## B₄AsP₃ (space group #215)
hybrid DFT (HSE06) results
calculated direct gap Eg^dir: 1.91 eV
calculated SOC-corrected band gap: 1.85 eV

## V₂TiN₃ (space group #164)
DFT (r2SCAN) results
calculated energy band gap: 0.00 eV